Calculated properties

| formula | symmetry | system | functional | remark | mean outward shift of the defect site's first shell of neighbours [Å] | largest shift of a host atom [Å] |
|---|---|---|---|---|---|---|
| ordered In₀.₇₅Al₀.₂₅As₀.₅Sb₀.₅ | P1 | neutral antisite antimony on the indium sublattice (site 2 of 3), 32-atom cell | r2SCAN meta-GGA | - | 0.122 | 0.192 |
| Mg₇In | C2/m | neutral antisite indium on the magnesium sublattice (next to 2 In and 10 Mg), 32-atom cell | r2SCAN meta-GGA | - | 0.003 | 0.055 |
| AgC₄NH₃I | P-1 | neutral missing iodine atom, 60-atom cell | r2SCAN+D3(BJ) | - | 0.447 | 0.938 |
| MnRu₂As | Fm-3m | neutral antisite ruthenium on the manganese sublattice, 32-atom cell | r2SCAN meta-GGA | - | -0.024 | 0.024 |
| La₃Rh₂AgIn₃ | P31m | neutral antisite lanthanum on the indium sublattice, 27-atom cell | DFT (PBEsol) | - | 0.071 | 0.252 |
| Ga₃As₂Sb | R3 | neutral missing gallium atom (site 1 of 4), 24-atom cell | r2SCAN meta-GGA | - | -0.316 | 0.468 |
| ordered In₀.₅Ga₀.₅P₀.₂₅Sb₀.₇₅ | Cm | neutral missing indium atom (site 3 of 4), 48-atom cell | r2SCAN meta-GGA | - | -0.457 | 0.494 |
| Rh5Sn | Cmmm | neutral Rh vacancy (site 3 of 3), 36-atom cell | r2SCAN meta-GGA | - | -0.024 | 0.060 |
| Sc4C2SbTe | P-6m2 | neutral Te vacancy, 32-atom cell | r2SCAN meta-GGA | - | 0.040 | 0.041 |
| ordered HfTaS₀.₅Se₃.₅ | P3m1 | neutral missing selenium atom (site 4 of 7), 36-atom cell | r2SCAN+D3(BJ) | doubtful: the cell's symmetry or starting geometry may have kept it from a lower structure | 0.233 | 0.251 |
| MoCoPt₁₄ | P4/mmm | neutral antisite molybdenum on the platinum sublattice (site 5 of 5), 32-atom cell | r2SCAN meta-GGA | - | -0.032 | 0.093 |
| RhPtCu2 | P4/mmm | neutral Cu vacancy, 32-atom cell | r2SCAN meta-GGA | - | -0.033 | 0.074 |
| IrGeP | Pmn2₁ | neutral antisite germanium on the phosphorus sublattice, 24-atom cell | r2SCAN meta-GGA | - | 0.086 | 0.102 |
| MgTi₃C | Pm-3m | neutral antisite magnesium on the titanium sublattice, 40-atom cell | r2SCAN meta-GGA | - | 0.035 | 0.035 |
| MnFeSi₂ | P4/mmm | neutral antisite iron on the manganese sublattice, 32-atom cell | r2SCAN meta-GGA | - | 0.004 | 0.015 |
| Zr₄N | Pm-3m | neutral missing zirconium atom (12-fold site), 40-atom cell | r2SCAN meta-GGA | - | 0.028 | 0.043 |
| InTe | Fm-3m | neutral In-on-Te antisite, 32-atom cell | r2SCAN meta-GGA | - | -0.070 | 0.070 |
| GaAl2BAs4 | R3m | neutral Al-on-As antisite (next to 1 Al and 3 B), 32-atom cell | r2SCAN meta-GGA | - | 0.055 | 0.070 |
| Ca₂Pd₃AuSi₄ | P-4m2 | neutral missing calcium atom, 40-atom cell | r2SCAN meta-GGA | - | -0.017 | 0.034 |
| TaRuCoZn | F-43m | neutral antisite tantalum on the cobalt sublattice, 32-atom cell | r2SCAN meta-GGA | - | 0.078 | 0.081 |
| GaAl2N2As | P3m1 | neutral N-on-As antisite (site 2 of 2), 48-atom cell | r2SCAN meta-GGA | - | -0.320 | 0.457 |
| WMo₂Ru₅ | Fmm2 | neutral missing tungsten atom, 32-atom cell | r2SCAN meta-GGA | - | -0.021 | 0.078 |
| ordered GaTe₀.₅Se₀.₅ | P-6m2 | neutral missing tellurium atom, 32-atom cell | rev-vdW-DF2 | - | -0.272 | 0.287 |
| La3In4Ge | I4/mcm | neutral In vacancy, 32-atom cell | r2SCAN meta-GGA | - | -0.008 | 0.212 |